Calculated properties

We ran r2SCAN on the ZrIn$_{3}$ (1 0 0) surface (space group I4/mmm, tetragonal) (10.6 Å thick) and found that its work function Φ is 4.23 eV.
We ran PBEsol on the Ag$_{2}$PdO$_{2}$ (1 1 0) surface (space group C2/m, monoclinic) (8.5 Å thick) and found that its work function Φ is 5.68 eV.
When the ordered Mg$_{0.5}$Zn$_{0.5}$Zr$_{2}$ (1 1 0) surface (space group P4/mmm, tetragonal) (8.9 Å thick) is calculated with r2SCAN, the work function Φ is 3.83 eV.
We ran r2SCAN on the (10-11) surface of Hf10Ga6C (space group P-31m) (8.7 Å film) and found that its work function Φ is 3.59 eV.
When the (100) surface of Ni2CuAl (space group I4/mmm) (7.4 Å film) is calculated with PBEsol, the work function Φ is 4.76 eV.
We ran HSE06 on the ZrCuSn (11$\bar{2}$0) surface (space group P6$_{3}$mc, hexagonal) (4.4 Å thick) and found that its work function Φ is 4.13 eV.
When the La$_{2}$Sb (0 0 1) surface (space group P4/nmm, tetragonal) (9.0 Å thick) is calculated with HSE06, the work function Φ is 1.96 eV.
We ran r2SCAN+rVV10 on the (0001) surface of MoPt3Pd3 (space group P63/m) (11.2 Å film) and found that its work function Φ is 5.25 eV.
When a (100) film of NiAu2In (about 8 Å thick ({110} on the underlying tetragonal axes), with Al for the outermost In) is calculated with HSE06 (remark: doubtful), the work function Φ is 4.72 eV.
We ran PBEsol on the CoGa$_{2}$Al$_{6}$ (0 0 1) surface (space group Immm, orthorhombic) (6.2 Å thick) and found that its work function Φ is 4.43 eV.
When Sn$_\text{Se}^{0}$ (site 7 of 8) in a sheet of Zr$_{2}$TaSnSe$_{8}$ (periodic cell with 36 atoms) is calculated with r2SCAN+SOC (remark: doubtful), the work function Φ is 4.98 eV.
When the (11-20) surface of Nb2V2CN3 (space group P3m1) (7.2 Å film) is calculated with r2SCAN (remark: doubtful), the work function Φ is 3.88 eV.